compound  symmetry  system  lab value  functional  remark  result
PbSnSe3  #156  sheet, 1L  -  rev-vdW-DF2  -  formation energy per atom -0.30 eV/atom
AlIn2GaO6  #146  -  -  MACE-MPA-0 (machine-learned potential)  -  V/N 11.2 Å³/atom
K (potassium)  #229  (1 1 0) surface plane, 14.8-Å-thick slab  work function = 2.39 eV (single crystal, (110) face)  r2SCAN meta-GGA  doubtful: the k-mesh, or the interpolation on it, may be too coarse  work function Φ 2.40 eV
(1 0 0)-oriented KNi2Se2 surface  #139  5.8-Å-thick slab  -  GGA-PBEsol  -  surface energy γ 0.52 J m⁻²
NbSeTe  #186  sheet, number of layers: 3  -  PBE+D3(BJ)  -  average nearest-neighbor distance ⟨dNN⟩ 2.657 Å; thickness between the outermost atoms 16.68 Å; average interlayer spacing 6.576 Å
MgCdHgTe3  #44  neutral V_Hg defect, 30-atom supercell, referenced to the pure elements  -  PET-OMAD-S (machine-learned potential)  -  ΔEf 1.69 eV
MoSi  #198  Ga_Si defect, 12.5% Ga doping  -  GGA-PBE  doubtful: the average over energy may be far from the value at the Fermi level itself, and can even change the other way  N(E) within ~0.4 eV of EF 0.652 states/eV per atom
ordered Mg0.75Zn0.25F2  #47  neutral V_Mg defect (site 3 of 3), 36 atoms/cell  -  r2SCAN meta-GGA  -  largest local spin magnetic moment μ_spin 0.370 μB